- Tb$_{4}$N$_{2}$Se$_{3}$ in C2/m: DFT-r2SCAN mean on site force constant (Tb) 181 N/m, mean on site force constant (N) 197 N/m, mean on site force constant (Se) 101 N/m
- IrBaGe$_{3}$ in I4mm: DFT-r2SCAN superconducting gap 0.035 meV, London penetration depth 60 nm, coherence length 2700 nm, Sommerfeld coefficient with phonon enhancement 5.4 mJ/(K² mol of formula units), states of both spins at Fermi level 0.33 per eV per atom, plasma energy 3.9 eV